Simulation summary

Calculations on the (101) surface plane of PdZnIn4 (P4/mmm) (3.7 Å film) with DFT (PBEsol) (remark: doubtful) yield a density of states within about 0.2 eV of the Fermi level of 0.439 states/eV per atom.
With DFT-LDA, we obtain for the (11-20) surface plane of Cu3Al4 (R3m) (5.5 Å film) (remark: doubtful: the cells may differ in a second way, such as a distortion that only some of them made, so their differences needn't come from the stated change) a density of states within about 0.2 eV of the Fermi level of 0.443 states/eV per atom.
Calculations on the (11-20) surface plane of LaAgPb (P6_3mc) (7.3 Å film) with r2SCAN meta-GGA yield a density of states within about 0.2 eV of the Fermi level of 0.373 states/eV per atom.
With v2-sregTM, we obtain for the (11-20) surface plane of Zr3C2 (R-3m) (9.9 Å film) a density of states within about 0.2 eV of the Fermi level of 0.677 states/eV per atom.
With optPBE-vdW, we obtain for the (110) surface of InNiBi (F-43m) (4.5 Å film) a density of states within about 0.2 eV of the Fermi level of 0.511 states/eV per atom.
With DFT (PBEsol), we obtain for Au2AgCuIn (R3m) a density of states within about 0.2 eV of the Fermi level of 0.296 states/eV per atom.
With r2SCAN meta-GGA, we obtain for the (010) surface plane of Hf3TaNb2C6 (C2/m) (4.8 Å film) a density of states within about 0.2 eV of the Fermi level of 0.445 states/eV per atom.
With DFT (PBEsol), we obtain for a (11-20)-oriented film of HfAgZn (about 9 Å thick, with Au for the outermost Ag) a density of states within about 0.2 eV of the Fermi level of 0.951 states/eV per atom.
With HSE06 hybrid DFT, we obtain for a (10-10)-oriented film of Ca3MnGa3Ge2 (about 12 Å thick (on the ordered crystal's own axes), with Sr for the outermost Ca) a density of states within about 0.2 eV of the Fermi level of 0.296 states/eV per atom, a spin polarisation near the Fermi level of -16.30 % and a largest spin moment on one atom of 4.195 μB.
Calculations on a (100)-oriented film of LaPdGaAl2 (about 9 Å thick ({100} on the underlying tetragonal axes), with Tl for the outermost Al) with HSE06 hybrid DFT yield a density of states within about 0.2 eV of the Fermi level of 0.508 states/eV per atom.
With r2SCAN+D3(BJ), we obtain for FeRhSe2 (P-4m2) a density of states within about 0.2 eV of the Fermi level of 0.408 states/eV per atom and a mean Fermi velocity of 4.234 10⁵ m/s.
With HISS+SOC, we obtain for the (11-20) surface plane of NiAuSnSb (P3m1) (4.1 Å film) a density of states within about 0.2 eV of the Fermi level of 0.368 states/eV per atom.
With HISS, we obtain for the (001) surface of SrAu3Sn2 (C2/m) (13.2 Å film) a density of states within about 0.2 eV of the Fermi level of 0.237 states/eV per atom.
Calculations on a (101)-oriented film of Mg5Zr4 (about 8 Å thick ({103} on the underlying tetragonal axes)) with rev-vdW-DF2 yield a density of states within about 0.2 eV of the Fermi level of 1.069 states/eV per atom.
Calculations on ZrPd2Cu (Pmmn) with vdW-DF3-opt1 yield a density of states within about 0.2 eV of the Fermi level of 0.410 states/eV per atom.
With r2SCAN meta-GGA, we obtain for the (010) surface plane of SnGe3 (Pmm2) (13.7 Å film, hydrogen-capped) a density of states within about 0.2 eV of the Fermi level of 0.018 states/eV per atom and a surface energy relative to the bulk and H2 molecules of 0.336 J/m².
With HISS, we obtain for the (110) surface plane of Mn3Fe3Ni4 (P4/mmm) (5.2 Å film) a density of states within about 0.2 eV of the Fermi level of 0.164 states/eV per atom, a spin polarisation near the Fermi level of 57.24 % and a largest spin moment on one atom of 4.288 μB.
Calculations on the (111) surface plane of Hf3Si (Pm-3m) (4.9 Å film) with HSE06 hybrid DFT yield a density of states within about 0.2 eV of the Fermi level of 1.124 states/eV per atom.
Calculations on the (0001) surface plane of AgCu2 (P3_112) (13.0 Å film) with r2SCAN+SOC yield a density of states within about 0.2 eV of the Fermi level of 0.312 states/eV per atom.
With v2-sregTM, we obtain for a (101)-oriented film of CuInSn (about 11 Å thick ({111} on the underlying cubic axes), with Bi for the outermost In) (remark: doubtful) a density of states within about 0.2 eV of the Fermi level of 0.435 states/eV per atom.
With DFT-LDA, we obtain for WC-type ZrSe a density of states within about 0.2 eV of the Fermi level of 0.124 states/eV per atom.
Calculations on the (100) surface plane of Au2Ag2SnBi (I4mm) (6.2 Å film) with DFT-LDA (remark: doubtful) yield a density of states within about 0.2 eV of the Fermi level of 0.250 states/eV per atom.
Calculations on the (110) surface plane of MgCu2In (Fm-3m) (4.4 Å film) with r2SCAN meta-GGA (remark: doubtful) yield a density of states within about 0.2 eV of the Fermi level of 0.282 states/eV per atom.
With HSEsol, we obtain for the (10-10) surface plane of Sr2NiCu (P6_3/mmc) (10.8 Å film) a density of states within about 0.2 eV of the Fermi level of 0.471 states/eV per atom.